Computed values

RPBE//PBE0-D3(BJ) run on gas-phase reaction CH2CHCHCH2 → CH2CHCHCH + H (remark: not checked against measurements) finished: reaction enthalpy at 298 K = 439.9 kJ/mol